* monoclinic Ba4TeI4 (C2/m): BEEF-vdW density of states within about 0.2 eV of the Fermi level 0.426 states/eV per atom